Calculated properties

r²SCAN+rVV10 run on CdCo2F6 (Immm) finished: net magnetic moment μ = 0.00 μB per atom
r²SCAN+U run on KV(SO4)2 (C2/m) (remark: the magnetic order is undecided) finished: net magnetic moment μ = 0.00 μB per atom
GGA-PBE run on alpha-calcium fluoride finished: net magnetic moment μ = 0.00 μB per atom
r²SCAN+rVV10 run on BeHPO4·2H2O (P1) finished: net magnetic moment μ = 0.00 μB per atom
r²SCAN+U run on lithium gadolinium tungstate (P2/c) finished: net magnetic moment μ = 0.00 μB per atom
rev-vdW-DF2 run on CuSn2P2 (R-3m) finished: net magnetic moment μ = 0.00 μB per atom
HSE run on Mg3Zn2BeN4 (I212121) finished: net magnetic moment μ = 0.00 μB per atom
HSE run on HgF2 (Fm-3m) finished: net magnetic moment μ = 0.00 μB per atom
r²SCAN run on Fe2Ga5 (I4/mmm) finished: net magnetic moment μ = 0.73 μB per atom
r²SCAN run on ZnZr(BO3)2 (R-3) finished: net magnetic moment μ = 0.00 μB per atom
GGA-PBE run on indium tantalate (Cmcm) finished: net magnetic moment μ = 0.00 μB per atom
rev-vdW-DF2 run on PtTa2S6 (C2/m) finished: net magnetic moment μ = 0.00 μB per atom